{"compound": "Y3PtGa3Sn2", "space_group": "P-62m", "method": "r²SCAN", "lattice parameter a [Å]": 7.305, "cell length c [Å]": 4.317, "ρ [g/cc]": 7.560, "mean nearest-neighbor separation [Å]": 2.804, "shortest interatomic contact [Å]": 2.706}
{"compound": "RuAl2", "space_group": "I4/mmm", "system": "Pd substituting for Al, 5.56% Pd", "method": "r²SCAN", "lattice parameter a [Å]": 3.085, "cell length c [Å]": 8.718, "mean dopant–neighbour distance over the 14 closest atoms [Å]": 2.825, "volumetric strain based on volume per atom [%]": 0.879}
{"compound": "Al5P2As3", "space_group": "C2", "method": "r²SCAN", "lattice parameter a [Å]": 12.51, "lattice parameter b [Å]": 5.597, "cell length c [Å]": 8.847, "angle β between the conventional lattice vectors a and c [deg]": 135.0}
{"compound": "monoclinic YNbO4", "system": "vanadium at the Y position, 1/8 substitution", "method": "HSE06", "lattice parameter a [Å]": 6.975, "lattice parameter b [Å]": 10.92, "cell length c [Å]": 5.028, "mean dopant–neighbour distance over the 8 closest atoms [Å]": 2.281, "volumetric strain based on volume per atom [%]": -1.876}
{"compound": "Cd2Zn2Se3Te", "space_group": "Pm", "system": "P at the Se position (site 5 of 6), 1/12 substitution", "method": "r²SCAN", "lattice parameter a [Å]": 7.290, "lattice parameter b [Å]": 4.212, "cell length c [Å]": 13.99, "mean dopant–neighbour distance over the 4 closest atoms [Å]": 2.463, "volumetric strain based on volume per atom [%]": -1.050}
{"compound": "CrMn2Co", "space_group": "Fm-3m", "system": "Zn at the Co position, 1/8 substitution", "method": "r²SCAN", "remark": "doubtful", "lattice parameter a [Å]": 5.910, "mean dopant–neighbour distance over the 8 closest atoms [Å]": 2.595, "volumetric strain based on volume per atom [%]": 1.527}
{"compound": "In3GaAl4As8", "space_group": "Pm", "system": "Si at the As position (site 6 of 8), 1/16 substitution", "method": "r²SCAN", "lattice parameter a [Å]": 8.256, "lattice parameter b [Å]": 4.117, "cell length c [Å]": 12.39, "mean dopant–neighbour distance over the 4 closest atoms [Å]": 2.448, "volumetric strain based on volume per atom [%]": 0.178}
{"compound": "MgZn4S3Te2", "space_group": "R3m", "method": "HSE06", "lattice parameter a [Å]": 4.061, "cell length c [Å]": 50.62, "ρ [g/cc]": 4.390, "mean nearest-neighbor separation [Å]": 2.440, "shortest interatomic contact [Å]": 2.334}